r²SCAN+rVV10 predicts that C16H11BrO2 (space group P-1) has a mean atoms-in-molecules (AIM) charge on C of 0.11 e, a mean atoms-in-molecules (AIM) charge on H of 0.07 e, a mean atoms-in-molecules (AIM) charge on O of -1.20 e and a mean atoms-in-molecules (AIM) charge on Br of -0.10 e.

r2SCAN meta-GGA predicts that TaCrNi (space group Amm2) has a ΔHf of -0.08 eV atom⁻¹.